K3CuO3 (P42/mnm) by r2SCAN+U => density 3.12 g/cm^3, E_compound − E_competing phases 31 meV per atom
tetragonal Ba3KPOTe (No. 107) by DFT-r2SCAN => density 4.29 g/cm^3, E_compound − E_competing phases 29 meV per atom, atomization energy per atom 4.00 eV per atom
rhombohedral ScAgO2 (No. 166) by DFT-r2SCAN => density 6.13 g/cm^3, E_compound − E_competing phases 117 meV per atom, atomization energy per atom 5.51 eV per atom
LiTi2O3 (P4/mmm) by DFT-r2SCAN => density 3.86 g/cm^3, E_compound − E_competing phases 191 meV per atom, atomization energy per atom 5.90 eV per atom, density of states at the Fermi level 0.26 per eV per atom